First-principles data

When a sheet of BiSbTe<sub>3</sub> in R3m, No. 160 (2 layers) is calculated with PBE+D3(BJ), the mean distance to the nearest neighbour is 3.051 Å, the height between the outermost atoms is 17.52 Å and the mean spacing of the layers is 10.07 Å.

We ran PBEsol on the (11-20) face of ordered Cd<sub>0.5</sub>Zn<sub>0.5</sub>O in P3m1, No. 156 (8.4 Å film) and found that its mean distance to the nearest neighbour is 1.983 Å, its distance between the film's outermost nuclei is 7.170 Å and its shortest distance between two atoms is 1.866 Å.

When the (100) face of ordered AlP<sub>0.8</sub>As<sub>0.2</sub> in I-4, No. 82 (17.6 Å film) is calculated with PBE, the mean distance to the nearest neighbour is 2.375 Å, the distance between the film's outermost nuclei is 16.77 Å and the shortest distance between two atoms is 2.314 Å.

When the (010) surface of InAl2As2Sb in Imm2 (6.4 Å film) is calculated with PBEsol, the mean distance to the nearest neighbour is 2.543 Å, the distance between the film's outermost nuclei is 4.982 Å and the shortest distance between two atoms is 2.455 Å.

When a (110) film of RuSc (about 9 Å thick, with Zr for the outermost Sc) is calculated with PBE, the mean distance to the nearest neighbour is 2.730 Å, the height between the outermost atoms is 6.787 Å and the distance from a replaced site to the nearest atom of the rest of the film is 2.719 Å.

We ran PBEsol on a (100) film of In<sub>2</sub>NP (about 8 Å thick (on the ordered crystal's own axes), with Sb for the outermost P) and found that its mean distance to the nearest neighbour is 2.236 Å, its height between the outermost atoms is 7.490 Å and its distance from a replaced site to the nearest atom of the rest of the film is 2.759 Å.

When a sheet of Ta<sub>2</sub>PdS<sub>3</sub>Se<sub>3</sub> in Cm, No. 8 (2 layers) is calculated with PBE+D3(BJ), the mean distance to the nearest neighbour is 2.445 Å, the height between the outermost atoms is 9.456 Å and the mean spacing of the layers is 5.908 Å.

We ran LDA on a (0001) film of SnCdO<sub>3</sub> (about 15 Å thick (on the ordered crystal's own axes), with Zn for the outermost Cd) and found that its mean distance to the nearest neighbour is 2.029 Å, its height between the outermost atoms is 12.27 Å and its distance from a replaced site to the nearest atom of the rest of the film is 1.883 Å.

We ran PBEsol on the (100) surface of HfO2 in P42/nmc (8.9 Å film) and found that its mean distance to the nearest neighbour is 2.042 Å, its distance between the film's outermost nuclei is 7.246 Å and its shortest distance between two atoms is 1.998 Å.

We ran PBEsol on the (100) surface of RhTe2 in Pnnm (5.4 Å film) and found that its mean distance to the nearest neighbour is 2.553 Å, its distance between the film's outermost nuclei is 4.864 Å and its shortest distance between two atoms is 2.544 Å.

We ran PBE+D3(BJ) on a sheet of ScYCl<sub>6</sub> in R3, No. 146 (2 layers) and found that its mean distance to the nearest neighbour is 2.512 Å, its height between the outermost atoms is 8.847 Å and its mean spacing of the layers is 5.951 Å.

We ran PBEsol on the (11-20) face of HgCdSeTe in P3m1, No. 156 (8.9 Å film) and found that its mean distance to the nearest neighbour is 2.646 Å, its distance between the film's outermost nuclei is 7.447 Å and its shortest distance between two atoms is 2.575 Å.

We ran r2SCAN on the (110) surface of Li2AuGa in F-43m (6.5 Å film) and found that its mean distance to the nearest neighbour is 2.580 Å, its distance between the film's outermost nuclei is 4.782 Å and its shortest distance between two atoms is 2.497 Å.

We ran r2SCAN on the (11-20) face of ordered Ga<sub>0.5</sub>Al<sub>0.5</sub>P in P3m1, No. 156 (3.8 Å film) and found that its mean distance to the nearest neighbour is 2.282 Å, its distance between the film's outermost nuclei is 2.257 Å and its shortest distance between two atoms is 2.277 Å.

When the (110) face of CoMoTa<sub>2</sub> in Fm-3m, No. 225 (6.6 Å film) is calculated with PBEsol, the mean distance to the nearest neighbour is 2.622 Å, the distance between the film's outermost nuclei is 4.347 Å and the shortest distance between two atoms is 2.558 Å.

When the (001) surface of CoWP in Pnma (13.4 Å film) is calculated with r2SCAN, the mean distance to the nearest neighbour is 2.237 Å, the distance between the film's outermost nuclei is 12.15 Å and the shortest distance between two atoms is 2.142 Å.

When the (110) surface of WMo3 in Cmme (3.9 Å film) is calculated with PBE, the mean distance to the nearest neighbour is 2.462 Å, the distance between the film's outermost nuclei is 2.272 Å and the shortest distance between two atoms is 2.333 Å.

When the (101) face of Fe<sub>2</sub>SrAs<sub>2</sub> in I4/mmm, No. 139 (11.3 Å film) is calculated with PBE (remark: doubtful), the mean distance to the nearest neighbour is 2.478 Å, the distance between the film's outermost nuclei is 10.23 Å and the shortest distance between two atoms is 2.253 Å.

We ran PBEsol on the (001) face of Ti<sub>2</sub>CN in Pmmn, No. 59 (12.0 Å film) and found that its mean distance to the nearest neighbour is 2.075 Å, its distance between the film's outermost nuclei is 10.52 Å and its shortest distance between two atoms is 1.998 Å.

We ran PBE+D3(BJ) on a sheet of Sb<sub>2</sub>STe<sub>2</sub> in C2/m, No. 12 (2 layers) and found that its mean distance to the nearest neighbour is 2.733 Å, its height between the outermost atoms is 16.28 Å and its mean spacing of the layers is 9.380 Å.

When the (001) face of ordered RuGe<sub>0.5</sub>Si<sub>0.5</sub> in P2<sub>1</sub>, No. 4 (4.8 Å film) is calculated with PBEsol, the mean distance to the nearest neighbour is 2.428 Å, the distance between the film's outermost nuclei is 3.677 Å and the shortest distance between two atoms is 2.374 Å.

When a sheet of 1T-HfSe<sub>2</sub> in P-3m1, No. 164 (4 layers) is calculated with PBE+D3(BJ), the mean distance to the nearest neighbour is 2.668 Å, the height between the outermost atoms is 21.42 Å and the mean spacing of the layers is 6.083 Å.

We ran PBEsol on the (11-20) face of Ga<sub>2</sub>AlLi<sub>2</sub>As in P3m1, No. 156 (4.3 Å film) and found that its mean distance to the nearest neighbour is 2.569 Å, its distance between the film's outermost nuclei is 2.738 Å and its shortest distance between two atoms is 2.505 Å.

We ran PBE on the (111) face of L12-ordered PtFe<sub>3</sub> (4.3 Å film) and found that its mean distance to the nearest neighbour is 2.601 Å, its distance between the film's outermost nuclei is 2.156 Å and its shortest distance between two atoms is 2.588 Å.

When the (001) face of C11b NbSi<sub>2</sub> (8.2 Å film) is calculated with PBEsol, the mean distance to the nearest neighbour is 2.531 Å, the distance between the film's outermost nuclei is 6.297 Å and the shortest distance between two atoms is 2.518 Å.

We ran PBEsol on the (110) face of beta-Y<sub>2</sub>Si<sub>2</sub>O<sub>7</sub> in C2/m, No. 12 (16.1 Å film) and found that its mean distance to the nearest neighbour is 1.746 Å, its distance between the film's outermost nuclei is 15.03 Å and its shortest distance between two atoms is 1.628 Å.

We ran PBEsol on the (001) face of Ta<sub>3</sub>Ge<sub>4</sub>Si<sub>2</sub> in C222, No. 21 (20.0 Å film) and found that its mean distance to the nearest neighbour is 2.611 Å, its distance between the film's outermost nuclei is 18.16 Å and its shortest distance between two atoms is 2.516 Å.

When the (100) surface of In2SeS in Pmn21 (8.2 Å film) is calculated with PBE, the mean distance to the nearest neighbour is 2.535 Å, the distance between the film's outermost nuclei is 6.845 Å and the shortest distance between two atoms is 2.412 Å.

We ran PBE on the (110) face of Pb<sub>3</sub>S<sub>2</sub>Se in I4/mmm, No. 139 (12.2 Å film) and found that its mean distance to the nearest neighbour is 2.819 Å, its distance between the film's outermost nuclei is 9.310 Å and its shortest distance between two atoms is 2.757 Å.

We ran PBE on the (0001) face of δ-Al<sub>3</sub>Pd<sub>2</sub> in P-3m1, No. 164 (20.9 Å film) and found that its mean distance to the nearest neighbour is 2.552 Å, its distance between the film's outermost nuclei is 19.08 Å and its shortest distance between two atoms is 2.504 Å.

When a (010) film of FeB<sub>4</sub> (about 8 Å thick, with Ga for the outermost B) is calculated with PBEsol, the mean distance to the nearest neighbour is 1.828 Å, the height between the outermost atoms is 8.021 Å and the distance from a replaced site to the nearest atom of the rest of the film is 2.072 Å.

When the (10-10) face of TiWN<sub>2</sub> in P-3m1, No. 164 (9.9 Å film) is calculated with PBE, the mean distance to the nearest neighbour is 2.055 Å, the distance between the film's outermost nuclei is 8.411 Å and the shortest distance between two atoms is 1.956 Å.